DFT results

Compound & Symmetry & Case & Functional & Atomic volume [Å³/atom] \\
\hline
CaHfN2 & I41/amd & - & PBEsol & 12.7 \\
intermetallic Ni$_2$AuCu$_6$Sn$_3$ & Imm2 & at 20 GPa & PET-OMAD-S (machine-learned potential) & 12.5 \\
silver nickel sulfide (AgNiS$_2$) & P6$_3$/mmc & - & PBEsol & 16.9 \\
intermetallic TaSn & I4/mmm & - & PBEsol & 22.1 \\